First-principles data

When cubic AlRu (space group Pm-3m) (sheared along [11-1] on (123), cell otherwise free to relax) is calculated with DFT (r2SCAN) (remark: run without spin, though a magnetic state lies lower at the highest stress), the d(Ru–Al) of the most stretched bond at shear strain γ = 17.5% is 2.777 Å.